First-principles data

A recoiling W atom in WSe<sub>2</sub> (2H, PKA with 6 Se neighbours, 150 atoms, T = 0 K, r2SCAN+rVV10 lattice, direction [0.69 0.31 -1 -0.51], 31° from the closest bond vector, passing 1.3 Å from the Se atom 2.2 Å ahead, one run with E<sub>PKA</sub> = 27.1 eV) was studied in HSE06 on r2SCAN geometries (remark: not checked against measurements), where its stored energy of the relaxed damage equals 9.86 eV. A recoiling O atom in InGaZnO<sub>4</sub> (layered structure with Ga/Zn ordering, lattice parameters b < a < c, bonded to 1 Ga and 3 In, 182-atom cell, 0 K, knock-on direction roughly 3° off [100], 62° away from the nearest bond direction, path passing 0.9 Å from the In atom 3.9 Å ahead) was studied in r2SCAN molecular dynamics (remark: not checked against measurements; may depend on the k-points and the cell's size), where its excess energy of the relaxed damaged cell over the undamaged cell following a recoil of 14.3 eV equals 6.22 eV. A recoiling Mo atom in MoS<sub>2</sub> (2H polytype, bonded to 6 S, 150-atom cell at 0 K, r2SCAN+rVV10 lattice, recoil about 3° off [10-10] and 65° from a bonded neighbour, impact parameter 1.4 Å to the Mo atom 2.8 Å ahead, single trajectory at 51.4 eV recoil energy) was studied in RPBE on r2SCAN geometries (remark: not checked against measurements; run without spin, though a magnetic state lies lower), where its stored energy of the relaxed damage equals 8.94 eV. Within r2SCAN molecular dynamics, a recoiling P atom in cubic GaP in F-43m (PKA coordinated by 4 Ga, 144-atom supercell, 0 K, recoil direction [0.17 -1 0.01], 48° from the direction to a bonded neighbor, impact parameter 1.6 Å with the Ga atom 4.2 Å ahead) (remark: not checked against measurements) is found to have an excess energy of the relaxed damaged cell over the undamaged cell following a recoil of 17.2 eV of 7.84 eV. Within r2SCAN molecular dynamics, a recoiling B atom in BN (h-BN structure, bonded to 3 N, 192-atom cell, 0 K, r2SCAN+rVV10 lattice parameters, PKA direction [0.82 0.18 -1 0.92] in four-index notation, 69° off-bond, 0.7 Å impact parameter on the B atom 4.3 Å ahead) (remark: not checked against measurements; run without spin, though a magnetic state lies lower) is found to have an excess energy of the relaxed damaged cell over the undamaged cell following a recoil of 35.7 eV of 15.69 eV. Within r2SCAN meta-GGA, a recoiling Sb atom in AlSb in F-43m (bonded to 4 Al, 144-atom cell at 0 K, kicked about 3° off [111], 68° from pointing at a bonded neighbour, on a line that passes 2.3 Å from the Al atom 4.6 Å ahead, one trajectory after a recoil of 13.1 eV) (remark: not checked against measurements) is found to have a stored energy of the relaxed damage of 6.67 eV. Within HSE06 on r2SCAN geometries, a recoiling Ga atom in InGaAs2 (CuAu-ordered zinc blende structure, bonded to 4 As, 144-atom cell at 0 K, kicked along [0.33 -1 -0.5], 25° from pointing at a bonded neighbour, on a line that passes 1.0 Å from the As atom 2.3 Å ahead, one trajectory after a recoil of 11.9 eV) (remark: not checked against measurements) is found to have a stored energy of the relaxed damage of 3.60 eV. Within r2SCAN meta-GGA, a recoiling Si atom in Si2N2O (sinoite structure, axes c < b < a, bonded to 3 N and 1 O, 200-atom cell at 0 K, kicked about 3° off [001], 12° from pointing at a bonded neighbour, on a line that passes 0.2 Å from the Si atom 4.8 Å ahead, one trajectory after a recoil of 22.6 eV) (remark: not checked against measurements) is found to have a stored energy of the relaxed damage of 8.76 eV.